First-principles data

Crystal; System; Method; Remark; Incremental reaction energy per added molecule (3.97 → 4.54 nm⁻², negative if exothermic) [eV]; Incremental reaction energy per added molecule (4.54 → 5.29 nm⁻², negative if exothermic) [eV]
bare Ru(0001); ordered monolayer of the thiol C11H25NS (R-SH → RS* + ½ H2, R = 11-aminoundecyl); BEEF-vdW on rev-vdW-DF2 geometries; "not checked against measurements; a small difference, which magnifies errors"; -2.0; -3.5